orthorhombic LaNi$_2$CuZn$_2$ (Cmmm)
functional: GGA-PBEsol
bulk modulus: 117 GPa

cubic BaSrZnGe (F$\bar{4}$3m)
functional: r²SCAN
bulk modulus: 32 GPa

tetragonal SrCuAsH (P4/nmm)
functional: r2SCAN+rVV10
bulk modulus: 53 GPa

tetragonal CuAlTe$_2$ (I$\bar{4}$2d)
functional: r²SCAN
bulk modulus: 56 GPa